Calculated properties

bare α-quartz SiO2(0001), closed by siloxane bridges, etch step (*O)2SiF2 + H2O(g) → (*O)SiF2(OH) + *OH (H2O breaking the Si-O back bond; once the site has reacted with 2 HF), 1.44 nm² cell
functional: ωB97M-V//r2SCAN+rVV10 with a CCSD(T) cluster correction
remark: not checked against measurements
E_ads before reaction (negative = bound): -0.31 eV
energy of reaction, separated reactants to product: -0.19 eV